intermediate species in the vapor-phase ligand exchange of Nb(CH$_3$)$_3$F$_2$ with Al(CH$_3$)$_3$ producing Nb(CH$_3$)$_4$F and Al(CH$_3$)$_2$F, singlet, with both the old and the new bonds / PW6B95-D3(BJ)//ωB97X-D3(BJ) (remark: not checked against measurements) / enthalpy at 298 K relative to the separated reactants: -55.6 kJ/mol
a-InGaZnO$_4$ model prepared by cooling at 3 K/ps, In atom (bonded to 5 O; 2.47 Å from the defect) at an O vacancy (charge +2; the missing O was bonded to 2 In and 1 Ga; nearest metals Ga at 2.3 Å, In at 2.5 Å, Zn at 2.6 Å, In at 2.9 Å and Zn at 3.2 Å) / HSE06 on r2SCAN geometries (remark: such values missed their lab check, which had only other elements; a learned potential made the glass; includes a lasting rearrangement of the glass) / quadrupole coupling C_Q of ¹¹⁵In: 170 MHz
m-HfO$_2$($\bar{1}$11) + 0.8 HCl nm⁻² (added to the bare surface), recoil ejection of HfCl from the surface, kick along the outward normal to the group HfCl as a whole with ligands that it shared with its neighbours, which has 6 Hf-O and 2 Cl-Hf bonds to the surface and whose Hf lies 1.82 Å below the highest atom, 1.31 nm² cell at 0 K, one trajectory after a recoil of 22.91 eV / r2SCAN molecular dynamics / angle of its flight from the normal (as the HfClO2 comes clear): 34 degrees / kinetic energy of its lateral motion (as the HfClO2 comes clear): 0.85 eV / kinetic energy of its rotation and vibration (as the HfClO2 comes clear): 2.97 eV / kinetic energy of the slab (as the HfClO2 comes clear): 2.13 eV / largest displacement in the slab (as the HfClO2 comes clear): 0.81 Å
(Ga, Lu) co-doped layered hexagonal AlN with 12.5% Ga and 12.5% Lu on the cation sites, layers held flat, stress-free, one quasi-random Al36Ga6Lu6N48 cell / LDA (remark: not checked against measurements) / lattice constant a: 3.357 Å / lattice constant c: 4.247 Å
gaseous GeH(CH2CH3)3 / ωB97X-D3(BJ) / dipole moment: 0.57 D
hydrolytic scission of the Si–N linkage of Si(OSiH$_3$)(NH$_2$)$_2$-NHSiH$_3$, a molecular model of silicon oxynitride, facilitated by NH$_3$ in aqueous medium, 3 further explicit waters, etchant at 1 mol/L, associative path / ωB97M-V/C-PCM//B3LYP-D4 (remark: this method missed its lab check; probably overstates the barrier, as another protonated group would leave first; ωB97M-V's Si-N barriers are far below those from measured etch rates) / Gibbs energy barrier at 25 °C (largest rise from the reactants or any minimum reached first): 60.3 kJ/mol / log10 of the Eyring rate per bond in s⁻¹ (25 °C, 1 mol/L of etchant): 2.2
fourth intermediate in the aqueous cleavage of the Si-N bond of Si(NH2)2(OH)-N(SiH3)2 (a cluster model of silicon nitride) by two HF, 3 further explicit waters, etchant at 1 mol/L, its parts already together, associative path; at this point: adduct / B3LYP-D4/C-PCM / Si-N distance (bond to the leaving group): 1.951 Å
gaseous HfCp(OH)2, name: (cyclopentadienyl)dihydroxohafnium / G0W0@ωB97X-D3(BJ)//ωB97X-D3(BJ) (remark: not checked against measurements) / binding energy of occupied level 13 (counted from the highest, with levels of like energy grouped): 18.1 eV / binding energy of occupied level 14 (counted from the highest, with levels of like energy grouped): 22.6 eV / binding energy of occupied level 15 (counted from the highest, with levels of like energy grouped): 27.0 eV / binding energy of occupied level 16 (counted from the highest, with levels of like energy grouped): 29.4 eV / binding energy of occupied level 17 (counted from the highest, with levels of like energy grouped): 39.0 eV
CHCHC(C)CHCH adsorbed on Si-terminated HfSi(210) (axes b < c < a) / rev-vdW-DF2 / shortest bond from adsorbate C to surface Si: 1.87 Å / shortest bond from adsorbate C to surface Hf: 2.07 Å / longest C-C bond length within the adsorbate: 1.47 Å
freestanding graphene, recoil ejection of C from the surface, kick along the outward normal to the C atom, which has 3 C-C bonds to the surface and is outermost, 3.91 nm² cell at 0 K, one trajectory after a recoil of 21.82 eV / r2SCAN molecular dynamics / gain in potential energy (at 2.92 fs): 2.13 eV / gain in potential energy (at 6.14 fs): 6.96 eV / gain in potential energy (at 9.32 fs): 10.55 eV / gain in potential energy (at 14.07 fs): 13.75 eV / gain in potential energy (at 20.46 fs): 15.90 eV / gain in potential energy (at 27.24 fs): 17.14 eV
zinc-blende InP [F-43m], Cd on In's site next to a vacancy of P, in its lowest form at each charge / HSE06 / relaxation volume (charge 0): -9.9 Å³ / slope of the formation energy with tensile biaxial strain in the (001) plane (charge 0, minimum over orientations): 19 meV/% / slope of the formation energy with tensile biaxial strain in the (001) plane (charge 0, maximum over orientations): 81 meV/% / slope of the formation energy with tensile strain under uniaxial stress along [110] (charge 0, minimum over orientations): 3 meV/% / slope of the formation energy with tensile strain under uniaxial stress along [110] (charge 0, maximum over orientations): 77 meV/%
gaseous Se(SiMe3), name: (trimethylsilyl)selenium / G0W0@ωB97X-D3(BJ)//ωB97X-D3(BJ) (remark: not checked against measurements) / binding energy of occupied level 7 (counted from the highest, with levels of like energy grouped): 11.6 eV / binding energy of occupied level 8 (counted from the highest, with levels of like energy grouped): 13.8 eV / binding energy of occupied level 9 (counted from the highest, with levels of like energy grouped): 14.1 eV / binding energy of occupied level 10 (counted from the highest, with levels of like energy grouped): 14.7 eV / binding energy of occupied level 11 (counted from the highest, with levels of like energy grouped): 15.7 eV / binding energy of occupied level 12 (counted from the highest, with levels of like energy grouped): 20.3 eV